hybrid DFT (HSE06) predicts that cubic perovskite CsTaO₃ has a calculated band gap of 3.02 eV.

GW (G₀W₀@PBEsol) gives HPbSI (space group C2/m) a calculated band gap of 2.56 eV.

v2-sregTM predicts that ZnSnSeO₆ (space group P312) (lattice parameters set to CdSnSeO₆ values) has a calculated band gap of 0.90 eV.

GW (G₀W₀@HSE06) predicts that ordered Sc₀.₇₅In₀.₂₅N (space group Pm3̄m) (under an applied pressure of 3 GPa) has a calculated band gap of 1.22 eV.